{"compound": "orthorhombic ordered Ge₀.₅Si₀.₅O₂", "space_group": "Imm2", "system": "at 7.5 GPa", "method": "HSE", "computed energy band gap [eV]": 6.19}
{"compound": "β-Sn₃N₄", "method": "PET-OMAD-S (machine-learned potential)", "remark": "without LO-TO splitting", "highest phonon wavenumber at q = 0 (without LO–TO splitting) [cm-1]": 755}